Simulation summary

At the r2SCAN+rVV10 level, BaLa₂PdO₅ (#127) shows a net magnetic moment μ of 0.0 μB per atom.

At the r²SCAN level, CuS2 (Pnnm) shows a net magnetic moment μ of 0.0 μB per atom.

According to r²SCAN, Sr3Mo2O9 (R-3c) has a net magnetic moment μ of 0.0 μB per atom.

According to r2SCANh, B3 MgS has a net magnetic moment μ of 0.0 μB per atom.

According to r²SCAN, NaBaNb2O6 (P4/mmm) has a net magnetic moment μ of 0.0 μB per atom.

At the r²SCAN level, ZrW2 (Fd-3m) shows a net magnetic moment μ of 0.0 μB per atom.

According to r²SCAN, ScPtAl (#194) has a net magnetic moment μ of 0.0 μB per atom.

At the r2SCAN+D4 level, HfSe₅ (#63) shows a net magnetic moment μ of 0.0 μB per atom.